r2SCAN+U gives Co5Ni10O16 (R-3m, no. 166) a volume per atom of 9.4 Å^3/atom.